First-principles data

Task: estimate the r2SCAN meta-GGA result for VMo2Cr [P4/nmm].
Answer: atomic volume 14.2 Å3/atom

Task: estimate the r²SCAN+U+rVV10 result for Bi2NiO5 [#2] (remark: the magnetic order is undecided).
Answer: largest atom-resolved magnetic moment 1.66 Bohr magnetons and E(lowest non-FM order) − E(FM) -49 meV per magnetic atom

Q: What does r2SCAN meta-GGA give for Sn5C [#10]?
A: The crystal density is 5.22 g/cc, the energy above the lowest-energy combination of other phases is 80 meV/atom, the cohesive energy is 3.91 eV/atom and the density of states at the Fermi level is 0.07 per eV per atom.

Task: estimate the r²SCAN+DMFT at 600 K with a fixed double counting result for Co6Pd3C [#194] (double counting: fixed, bands: r2scan, kelvin: 600).
Answer: proportion of states on the magnetic ions at the poorer edge of the DMFT band gap, defined as 0 if the gap is absent or set by a broad band 0.00 % and average long-lived magnetic moment of the Co atoms from DMFT 0.99 Bohr magnetons

Q: What does r²SCAN+rVV10 give for Y2Cr2S5 [Pna21]?
A: The magnetic moment per atom is 0.00 Bohr magnetons per atom.

Task: estimate the r²SCAN+rVV10 result for BiAuHfTe4 [#164].
Answer: magnetic moment per atom 0.00 Bohr magnetons per atom

Task: estimate the r2SCAN meta-GGA result for Nb2MoO6 [#193].
Answer: magnetic moment per atom 0.44 Bohr magnetons per atom

Task: estimate the r2SCAN meta-GGA result for Ru2O5 [#57].
Answer: formation enthalpy -1.03 eV/atom